Computed values

- MoW₂N₃ [I4/mmm, #139], pressure: 4 GPa: CHGNet 0.3.0 (machine-learned potential) V/N 10.4 Å³ per atom
- RuCoIrPtSi₈ [Pmm2, #25]: DFT (PBEsol) V/N 14.5 Å³ per atom
- HfTiN₂ [P4/mmm, #123], in the unit cell of HfZrN₂: WC computed energy gap 0.00 eV
- La4Y2O9 [R3]: MACE-MPA-0 (machine-learned potential) C11 188.7 GPa, C12 126.1 GPa, C13 77.41 GPa, C33 134.2 GPa, C44 58.54 GPa